First-principles data

Crystal & Symmetry & Theory & Remark & Enthalpy of mixing ΔH_mix from the Pmmm end members Sn2GeSiO8 and Pb2GeSiO8 [meV/atom] \\
\hline
SnPbGeSiO8 & Pmmm & PW91 & doubtful: it includes the strain energy of another functional's geometry & -6.536 \\